DFT results

orthorhombic Ni₂PtB in Cmcm by r2SCAN → calculated electronic band gap 0.00 eV
W7Mo5 in Cmmm by r2SCAN → N(E_F) 0.46 per eV per atom